Calculated properties

Crystal & Space group & Case & Method & Result \\
\hline
As$_{4}$BeMgPbSn & I-4 & - & HSE & ΔH$_{f}$ -0.23 eV/atom \\
AsS2 & P21 & Si substituting for S (site 1 of 8), 1 in 16 & rVV10 & ΔE$_{sub}$ 2.11 eV \\